First-principles data

Compound & System & Functional & Remark & ¹⁷O C_Q [MHz] \\
\hline
a-InGaZnO$_{4}$ & O atom (bonded to 2 In and 1 Ga; 3.04 Å from the defect) at interstitial H (charge +1; as a hydroxyl; nearest metals In at 2.6 Å, Ga at 2.7 Å, Zn at 2.7 Å, Zn at 2.8 Å and Ga at 3.0 Å) & LAK on r2SCAN geometries & such values missed their lab check; a learned potential made the glass; the sign means little, as η is near 1 & -3.52 \\